DFT results

Formula; Space group; System; Method; Result
KNaAg2C4N4; P2/m; at 4 gigapascals; DFT (r2SCAN); volume 15.8 Å³ per atom
Sr2SnPbO6 (strontium tin lead oxide); Cm; -; DFT (r2SCAN); formation energy -2.11 eV per atom